Simulation summary

1. Ge3Sn [R-3m]: DFT (PBEsol) (remark: metallic, and in good metals electrons carry most of the heat; the lattice part leaves out scattering by electrons, so may be too high) lowest optical phonon frequency at Γ (imaginary shown as negative) 36.63 cm-1, directionally averaged lattice thermal conductivity κL at 300 K 18.11 W/m·K, phonon thermal conductivity perpendicular to the c-axis at 300 K 19.81 W/m·K, lattice thermal conductivity κL along c at 300 K 14.72 W/m·K, average κL at 300 K (isotopically pure) 19.54 W/m·K